DFT results

Crystal & Symmetry & System & Functional & Result \\
\hline
MoRu$_2$Zn & #225 & - & DFT-HSE06 & lowest optical phonon at the zone centre (negative if imaginary) 144.3 cm⁻¹ \\
ZrFe$_4$Al$_8$ & #139 & under an applied pressure of 5 GPa & DFT-PBEsol & bulk modulus 166 GPa \\
MoRu & R-3m & on the lattice of MoAg & DFT-PBEsol & density of states within about 0.2 eV of the Fermi level 1.185 states/eV per atom; mean Fermi velocity 4.652 10⁵ m/s \\
MnPd$_2$Pt$_9$ & #123 & - & DFT-r2SCAN & transverse speed of sound in a polycrystal 1.960 km/s; elastic Debye temperature 266.1 K \\
Pd3AuSn6 & R-3m & - & DFT-r2SCAN & energy of formation -0.34 eV per atom \\
CuAuSn & #139 & (001) biaxial strain, ε$_∥$ = +3%, ε$_⊥$ = 0 & DFT-HSE06 & calculated band gap 0.00 eV \\
ZrClI3 & P63mc & - & vdW-DF & calculated band gap 2.50 eV \\
GaAl$_5$P$_5$N & #156 & - & MS1 & mean electron mass 0.32 electron masses \\
CaMgS$_2$ & #59 & - & DFT (LDA) & energy of formation -1.93 eV per atom \\
infinite-layer GdNiO$_2$ & - & under an applied pressure of 8 GPa & r²SCAN+SOC & net moment 1.98 μB per atom \\
BiSbOS$_2$ & #129 & - & BEEF-vdW & hole mass (harmonic mean over directions) 0.082 m_e \\
Sc$_3$CuO & #63 & under an applied pressure of 6 GPa & DFT-r2SCAN & longest distance from Cu to its first shell of neighbours 2.942 Å; change in volume -4.993 % \\